{"formula": "AuAsO3", "sg": "C2/m", "xc": "r2SCAN meta-GGA", "minimum arsenic–oxygen bond distance d_min [Å]": 1.81, "minimum gold–oxygen bond distance d_min [Å]": 2.08}
{"formula": "Ni3La4C5", "sg": "C2/m", "xc": "r2SCAN meta-GGA", "nearest-neighbour C–C distance [Å]": 1.34, "minimum nickel–carbon bond distance d_min [Å]": 1.82, "minimum lanthanum–carbon bond distance d_min [Å]": 2.52}